DFT results

r²SCAN+D4 run on ordered Cu3In0.5Al0.5 (space group P-6m2, No. 187) finished: atomic volume = 12.8 Å³ per atom